Ga₂PdCa₈ [C2/m] was studied in DFT-r2SCAN, where its abs(C_Q) for Ga equals 20.3 MHz and its highest pure quadrupole resonance frequency of gallium equals 10.6 MHz.